Computed values

ThAl2 in P6/mmm, #191 by DFT (PBEsol) -> phonon-limited resistivity at 300 K along the best direction, with spin-orbit coupling 20.03 μΩ cm, ratio of the highest to the lowest resistivity by direction, with spin-orbit coupling 1.34, phonon-limited resistivity at 77 K by Ziman's formula, with spin-orbit coupling 3.39 μΩ cm, rise of the phonon-limited resistivity with temperature at 300 K, with spin-orbit coupling 0.375 % per K, Drude lifetime of the electrons at 300 K, with spin-orbit coupling 52.8 fs, plasma energy in PBEsol, with spin-orbit coupling 2.06 eV
HfTiOs2 in Fm-3m by DFT (PBEsol) -> phonon-limited resistivity at 300 K along the best direction, with spin-orbit coupling 6.55 μΩ cm, ratio of the highest to the lowest resistivity by direction, with spin-orbit coupling 1, phonon-limited resistivity at 77 K by Ziman's formula, with spin-orbit coupling 0.84 μΩ cm, rise of the phonon-limited resistivity with temperature at 300 K, with spin-orbit coupling 0.38 % per K, Drude lifetime of the electrons at 300 K, with spin-orbit coupling 74.9 fs, plasma energy in PBEsol, with spin-orbit coupling 3.16 eV